We ran r²SCAN+D3(BJ) on an ultrathin sheet of orthorhombic GaSeF [Pnnm, orthorhombic] (2 layers) and found that its electron affinity (EA) is 4.5 eV. We ran DFT-HSE06 on La incorporated on the Y sublattice (La_Y) (next to 3 P and 3 Te) in rhombohedral Y8P3Te4Se [R-3m, rhombohedral] (1 in 16) and found that its ΔE_sub is -0.1 eV. We ran r²SCAN+SOC on a neutral P antisite on the As site (P_As) in monoclinic Y4AsP2 [P2_1/m, monoclinic] (28-atom cell) and found that its N(E) within ~0.4 eV of EF is 0.545 states/eV per atom. When trigonal MoWTaN3 [P3, trigonal] is calculated with SOGGA, the N(E) within ~0.4 eV of EF is 0.586 states/eV per atom. We ran DFT-r2SCAN on neutral H in an interstitial position (H_i) in monoclinic Ti3Zr5N8 [P2/m, monoclinic] (32-atom cell, from the pure elements) and found that its formation energy E_f is 1.6 eV. When cubic Ti6CSb2 [Fm-3m, cubic] is calculated with DFT-PBEsol, the incompressibility is 144 GPa. We ran DFT-r2SCAN on the (010) surface of orthorhombic ZnCs2Si [Cmcm, orthorhombic] (7.8 Å film) and found that its surface formation energy is 0.3 J/m². We ran HISS+SOC on a neutral Cu-on-Al antisite (14-fold site) in IrCuAl2 [Cmme] (32-atom cell) and found that its N(E) within ~0.4 eV of EF is 0.136 states/eV per atom. We ran HISS on the (100) surface of Ni3Sb [I4/mmm] (9.2 Å film) and found that its WF is 4.7 eV. We ran DFT-r2SCAN on Ni substituting for Au (site 2 of 4) in Au9AgIn2 [P4/mmm] (1 in 18) and found that its lattice constant a is 4.138 Å, its length of lattice vector c is 12.44 Å, its mean distance between the dopant and its 12 nearest neighbours is 2.883 Å and its atomic volume change ΔΩ/Ω0 is -1.711 %. We ran DFT-PBEsol on the (100) surface of monoclinic SnTe5 [P2/m, monoclinic] (11.0 Å film) and found that its WF is 5.0 eV. When a neutral W vacancy (site 1 of 8) in W11Mo5 [Pm] (32-atom cell, W-rich) is calculated with DFT-HSE06 (remark: doubtful: it includes the strain energy of another functional's geometry), the formation energy E_f is 4.1 eV. We ran DFT-HSE06 on tetragonal Zn4Pt5W [P4/mmm, tetragonal] (remark: doubtful: it includes the strain energy of another functional's geometry) and found that its heat of formation is -0.6 eV/atom. When a neutral S vacancy (next to 2 Pt and 1 S) in PtPdS4 [P21/c] (24-atom cell, from the pure elements) is calculated with optB88-vdW (remark: doubtful: it includes the strain energy of another functional's geometry), the formation energy E_f is 2.7 eV. We ran DFT-r2SCAN on triclinic In3AlFe6Si6 [P1, triclinic] (remark: doubtful: the gap is so narrow that the bands may be inverted) and found that its hole effective mass (harmonic mean over directions) is 0.514 m_0. When CaPdGa2Si [C2] is calculated with AM05, the N(E) within ~0.4 eV of EF is 0.316 states/eV per atom. We ran DFT (LDA) on tetragonal SnMnNa2Se4 [I-4, tetragonal] and found that its largest local spin magnetic moment μ_spin is 4.284 μB. When Cr substituting for Al in double perovskite Sr2AlTaO6 [Fm-3m] (1 in 4) is calculated with DFT-HSE06 (remark: doubtful: it includes the strain energy of another functional's geometry), the ΔE_sub is 2.0 eV. When monoclinic Zn5S2SeTe2 [Cm, monoclinic] is calculated with HSE12, the calculated lowest direct bandgap is 2.260 eV. We ran DFT-PBEsol on a neutral K vacancy (V_K) in orthorhombic PdKH [Cmcm, orthorhombic] (36-atom cell) and found that its total magnetization of the cell is 1 μB and its largest local spin magnetic moment μ_spin is 0.080 μB. We ran DFT-PBEsol on W substituting for Ta in TaCoSi [F-43m] (1 in 8) and found that its ΔE_sub is 1.6 eV. We ran DFT-r2SCAN on rhombohedral Al3Cu [R-3m, rhombohedral] and found that its lattice constant a is 2.796 Å and its length of lattice vector c is 51.95 Å. When the (100) surface of orthorhombic Mo2WNb [Immm, orthorhombic] (9.5 Å film) is calculated with optB88-vdW, the calculated energy band gap is 0.0 eV. When a neutral native Sn interstitial (Sn_i) in cubic Sn2Ni [Fm-3m, cubic] (24-atom cell, Sn-rich) is calculated with SevenNet-l3i5 (machine-learned potential), the formation energy E_f is 2.7 eV.